DFT results

compound; symmetry; functional; remark; mean clamped-ion dielectric constant; long-wavelength refractive index n∞ averaged over polarisation directions
BiInS3; Pnma; SG4; -; 9.232; 3.038
K2O6ICl; Pm, no. 6; GGA-PBEsol; -; 2.714; 1.647
ZnIn2Se2S2; Cmm2, no. 35; GGA-PBEsol; doubtful; 7.348; 2.711
BeZnCd2SeTe3; Cm, no. 8; GGA-PBEsol; doubtful; 8.299; 2.881